Simulation summary

Within Boltzmann equation in r²SCAN, with Si's mass set to 72.6, tetragonal Be$_{6}$O$_{8}$Si in P-42m (temperature: 300, mass of: Si, mass: 72.6) is found to have a share of the lattice thermal conductivity that is tunnelling between modes at 300 K by the Boltzmann equation in r2SCAN, with one element's mass changed of 0.44 %, a share of the heat-carrying phonons' scattering that is by four-phonon collisions at 300 K by the Boltzmann equation in r2SCAN, with one element's mass changed of 1.8 %, a free path beyond which half of the heat is carried at 300 K by the Boltzmann equation in r2SCAN, with one element's mass changed of 112.3 nm, a lattice thermal conductivity along a at 300 K by the Boltzmann equation in r2SCAN, with one element's mass changed of 81.99 W/(m K), a lattice thermal conductivity along b at 300 K by the Boltzmann equation in r2SCAN, with one element's mass changed of 81.99 W/(m K) and a lattice thermal conductivity along c at 300 K by the Boltzmann equation in r2SCAN, with one element's mass changed of 72.69 W/(m K).
tetragonal La$_{4}$Po$_{5}$Th in I4/m was studied in r2SCAN, where its bulk modulus equals 56 GPa.
Within r2SCAN, NH4LiZnBr4 in Pna21 is found to have an energy of formation of -0.92 eV/atom.
tetragonal CrF$_{2}$ in P4$_{2}$/mnm was studied in r²SCAN+U, where its density equals 3.59 g/cm³ and its energy above competing phases equals 58 meV/atom. When CrF2 (monoclinic, P21/c) is measured, the density is 3.79 g/cm³.
Within r²SCAN+U, tetragonal O$_{6}$RhSbTi in P4$_{2}$nm is found to have a net moment of 0.00 μB/atom.
tetragonal HfO$_{4}$Pb$_{2}$ in P4$_{2}$/mbc was studied in r²SCANh (remark: without LO-TO splitting), where its top optical phonon equals 661 cm-1.
Within r2SCAN, orthorhombic BiNdO$_{6}$Te in P2$_{1}$2$_{1}$2$_{1}$ is found to have an energy of formation of -1.98 eV/atom.
cubic AlCsO$_{2}$(111) surface in Fd-3m was studied in r2SCAN, where its ionization energy equals 2.96 eV.
Within the Boltzmann equation for a metal (r²SCAN, scaled by Ziman's formula, with PBEsol's spin-orbit correction), rhombohedral C$_{4}$Cr$_{3}$Re$_{2}$ in R3m (spin-orbit: if heavy) is found to have a phonon-limited resistivity at 77 K by Ziman's formula in r2SCAN, with any correction for spin-orbit coupling of 1.84 μΩ cm.
trigonal Al$_{2}$Co$_{4}$O$_{9}$ in P-3c1 was studied in G₀W₀@r²SCAN, where its calculated least direct gap by G0W0 with spin-orbit coupling equals 2.41 eV and its calculated excess of the least direct gap over the band gap by G0W0 with spin-orbit coupling equals 0.01 eV.
Within DD-r²SCANH with spin-orbit coupling, trigonal Ga$_{2}$InP$_{3}$ in P3m1 is found to have a calculated band gap of 1.95 eV.
Within r2SCAN, trigonal MgSc$_{3}$Tc$_{16}$Zr$_{4}$ in P3m1 (spin-orbit: if heavy) is found to have a logarithmic mean energy of the phonons that couple of 14.8 meV, a London penetration depth without defects in r2SCAN, with any correction for spin-orbit coupling of 93 nm, a coherence length without defects in r2SCAN, with any correction for spin-orbit coupling of 7 nm, a spread of the superconducting gap over the Fermi surface in r2SCAN, with any correction for spin-orbit coupling of 24 % and a product of λ and the phonons' mean square energy in r2SCAN, with any correction for spin-orbit coupling of 438 meV².